DFT results

uncovered (110) face of molybdenum, surface Mo atom (bonded to 10 Mo, and to N of the adsorbate; 0.2 Å above the adsorbate-free surface's top heavy atom; one of 3 alike) beside intact adsorbed Hf(NEt2)4, θ = 0.65 nm⁻² / RPBE ΔSCF on r2SCAN+rVV10 geometries (remark: its lab check passed, but had no case like this) / binding energy of the Mo 3d5/2 photoemission line (zero at the Fermi level, calibrated using one measured line): 227.77 eV / ΔBE(Mo 3d5/2) vs. the substrate peak: -0.13 eV